- tetragonal Ge₄Ni₃Y₂Zn (P-4m2, #115): HISS N(E) within ~0.4 eV of EF 0.273 states/eV per atom